DFT results

## wurtzite ZnO [P63mc], vacancy of O, charge +1, spin 1/2, about C3v symmetry, nucleus: Zn with 4 O at 1.96 to 1.97 Å, 3.25 Å from the atom with the most spin
r²SCAN on HSE06 geometries results
remark: this charge is never the stable one; the isotropic part lacks core polarization
⁶⁷Zn Fermi contact parameter a: -5.34 MHz
Zn-67 anisotropic HFCC A_dip (A∥ = A_iso + 2A_dip): 0.09 MHz